Computed values

| Crystal | Space group | Case | Method | Average nearest-neighbor distance [Å] | Thickness excluding van der Waals radii [Å] | Mean spacing of neighbouring layers [Å] |
|---|---|---|---|---|---|---|
| ZrTiTe4 | P2/m | sheet, 3 layers | PBE+D3(BJ) | 2.795 | 16.66 | 6.504 |